First-principles data

HfCo2Ga5 (I4/mmm), (100) surface, 7.8 Å film by r²SCAN -> mean distance to the nearest neighbour 2.488 Å, distance between the film's outermost nuclei 6.202 Å, shortest distance between two atoms 2.363 Å
Hf4ZnGa (P4/mcc) by HSE06 -> theoretical band gap 0.00 eV
CsTiTe₂ (C2/c) by LDA -> largest spin moment on one atom 1.207 μB
CaMgF4 (I41md) by r²SCAN -> shear modulus (Hill average) 24.76 GPa, Young's modulus (Hill average) 67.55 GPa, energy of mixing from MgF2 and CaF2 in the P42/mnm structure 36.49 meV/atom, Poisson's ratio (Hill average) 0.364, longitudinal speed of sound in a polycrystal 6.286 km/s, transverse speed of sound in a polycrystal 2.907 km/s
La₃CuSnS₇ (P6₃), Zn dopant on a Cu site (ZnCu), 1/4 substitution by vdW-DF2 -> theoretical widest gap near the Fermi level 1.466 eV, theoretical gap between filled and empty levels 0.000 eV
Ti₂TaAl₉ (C2/m) by PET-MAD-S 1.6 (machine-learned potential) -> formation energy -0.42 eV per atom
CsMnInCl₆(11-20) slab (P312), 9.8 Å thick by PET-OMat-S (machine-learned potential) -> surface energy 0.12 J/m²
TlSe-type In₀.₅Ga₀.₅Te (I4/mcm), I dopant on a Te site (ITe), 1/16 substitution by HSE06 -> theoretical widest gap near the Fermi level 0.294 eV, theoretical gap between filled and empty levels 0.000 eV